DFT results

Calculations on PrRhSi2 (space group Cmcm) with r²SCAN yield a ΔHf of -0.98 eV/atom.
With r2SCAN+rVV10, we obtain for Mn2WB (space group Cmcm, orthorhombic) a magnetic moment per atom of 0.00 μB per atom.
With r²SCAN, we obtain for LuAsO4 (space group I41/amd, tetragonal) a bulk modulus of 151 GPa.
With r²SCAN, we obtain for TaNi3Pt4 (space group I4/mmm) (remark: the magnetic order is undecided) a largest local moment of 0.83 μB, a μ0M of 0.00 T, a magnitude of the spin polarization at the Fermi level of 0.00 % and a ferromagnetic stabilization energy relative to the lowest competing magnetic order of -3 meV per magnetic atom.
Calculations on hexagonal NiSe with r2SCAN+rVV10 yield a largest local moment of 1.12 μB, a μ0M of 0.00 T and a ferromagnetic stabilization energy relative to the lowest competing magnetic order of -161 meV per magnetic atom.
With r²SCAN, we obtain for the (010) surface of Mg2HfIn3 (space group Cmmm) (remark: on (010), next to In and Mg) a H2 dissociation barrier starting from the gas-phase molecule at the r2SCAN level of 0.662 eV, a DFT-r2SCAN energy of side-by-side H2 dissociation products of 0.26 eV and a H2 dissociation TS energy (r2SCAN) of 0.66 eV.
Calculations on Y2GeO2 (space group I4/mmm, tetragonal) with r²SCAN yield a modulus of rigidity of 31 GPa and a Young's modulus E of 82 GPa.
With r2SCAN+rVV10, we obtain for Zn2Cd3TeS4 (space group Imm2, orthorhombic) a calculated density of 5.01 g/cm³, an energy relative to competing phases of 53 meV atom⁻¹ and an E_coh of 2.97 eV/atom.
Calculations on a Na-for-Mg substitution in TiMgN2 (space group R-3m, rhombohedral) with the study of a defect (r2SCAN, against HSE06's band edges) yield a defect formation energy for a midgap Fermi level, minimized over the allowed atomic chemical potentials of 1.33 eV.
With HSE06+D3, we obtain for chalcopyrite SnMgP2 a theoretical lowest direct bandgap of 2.26 eV, a theoretical band gap with SOC of 2.24 eV, a calculated density of 3.55 g/cm³ and an energy relative to competing phases of 21 meV atom⁻¹.
With r2SCAN+rVV10, we obtain for Bi4Te3S3 (space group R3m) a ΔHf of -0.35 eV/atom.
With r²SCAN, we obtain for the (310) face of In2Ir4SrGe4 (space group I-42m, tetragonal) (remark: may be polar) a surface energy per unit area of 1.40 J m-2.